Computed values

The V_O (q = 0) defect (site 2 of 5) in Mg₂AsPO₇ [Cm] (55-site supercell, all Δμ = 0 relative to the elemental phases) was studied in DFT (PBEsol), where its defect formation enthalpy ΔHf equals 2.73 eV.
The Seᵢ (q = 0) defect in Sc₆PtSe₂ [P-62m] (27-site supercell, all Δμ = 0 relative to the elemental phases) was studied in r2SCAN meta-GGA, where its defect formation enthalpy ΔHf equals -0.22 eV.
The In_Ga (q = 0) defect (site 1 of 2) in InGaAlSb₃ [Pm] (48-site supercell, all Δμ = 0 relative to the elemental phases) was studied in DFT (PBEsol), where its defect formation enthalpy ΔHf equals 0.05 eV.
Within r2SCAN meta-GGA, the V_N (q = 0) defect (next to 3 Mo, 2 Ta and 1 W) in TaWMo₂N₄ [C2] (24-site supercell, all Δμ = 0 relative to the elemental phases) is found to have a defect formation enthalpy ΔHf of 1.32 eV.
Within BEEF-vdW, the Hᵢ (q = 0) defect in MoPd₄ [I4/m] (30-atom simulation cell, Pd-rich chemical potentials) (remark: doubtful: it includes the strain energy of another functional's geometry) is found to have a defect formation enthalpy ΔHf of 0.46 eV.
Within PET-OMat-S (machine-learned potential), the Ta_Cr (q = 0) defect in TaMo₂CrN₂ [P4mm] (24-site supercell, all Δμ = 0 relative to the elemental phases) is found to have a defect formation enthalpy ΔHf of -1.58 eV.
The V_Ir (q = 0) defect in Zr₄IrGa [I422] (24-site supercell, all Δμ = 0 relative to the elemental phases) was studied in r2SCAN meta-GGA, where its defect formation enthalpy ΔHf equals 2.80 eV.
Within r2SCAN meta-GGA, the V_Y (q = 0) defect (next to 3 S and 3 Se) in Y₈PtSe₃S₄ [R-3m] (64-site supercell, all Δμ = 0 relative to the elemental phases) (remark: doubtful) is found to have a defect formation enthalpy ΔHf of 1.19 eV.
A neutral Ta vacancy (site 3 of 4) in Zr3Ta4C7 [P1] (42-atom cell, from the pure elements) was studied in DFT-LDA (remark: doubtful: it includes the strain energy of another functional's geometry), where its defect formation enthalpy ΔHf equals 6.44 eV.
The V_La (q = 0) defect (next to 3 Pd and 4 Pt) in La₄PtPd₃ [Pmm2] (32-site supercell, all Δμ = 0 relative to the elemental phases) was studied in PET-OMAD-S (machine-learned potential) (remark: doubtful: it relaxed to a cell whose proportions differ from the given one's by over 8%), where its defect formation enthalpy ΔHf equals 2.82 eV.
Within HSE06 hybrid DFT, a neutral yttrium-on-manganese antisite defect in YMnCo₄ [F4̄3m] (24-atom cell, from the pure elements) (remark: doubtful: it includes the strain energy of another functional's geometry) is found to have a defect formation enthalpy ΔHf of 0.24 eV.
The Sb_In (q = 0) defect in ordered In₀.₂₅Al₀.₇₅P₀.₅Sb₀.₅ [P3m1] (32-site supercell, all Δμ = 0 relative to the elemental phases) was studied in SCAN (remark: doubtful: it includes the strain energy of another functional's geometry), where its defect formation enthalpy ΔHf equals 2.16 eV.